rVV10 gives Ti2InN (R-3m, No. 166) a volume of 14.8 Å³/atom.
r2SCAN predicts that ordered CuIn0.5Ga0.5Te2 (I-42m, No. 121) (+1.5% biaxial strain in the (001) plane, other dimensions held) has a lowest optical phonon at the zone centre (negative if imaginary) of 53.17 cm⁻¹.
HSE06 predicts that ScTaTi2P2 (I4mm, No. 107) has a density of states within about 0.2 eV of the Fermi level of 0.281 states/eV per atom.
SevenNet-l3i5 (machine-learned potential) predicts that HgHfO3 (R-3c, No. 167) has a formation energy of -2.17 eV/atom.
AM05 gives FeCr2S4 (C2/m, No. 12) (at 12 GPa) a density of states within about 0.2 eV of the Fermi level of 0.607 states/eV per atom.
EV93 predicts that Ba2SbAsO7 (Imma, No. 74) has an electron effective mass of 0.36 m_e.
PBEsol predicts that Ta3In (P4/mmm, No. 123) (remark: without LO-TO splitting) has a highest zone-center phonon of 184 cm-1.
r2SCAN predicts that GaAl2P3 (Imm2) has a lowest optical phonon at the zone centre (negative if imaginary) of 130.7 cm⁻¹, a mean lattice thermal conductivity at 300 K of 45.93 W/(m K) and a mean lattice thermal conductivity at 300 K with a single isotope of each element of 47.16 W/(m K).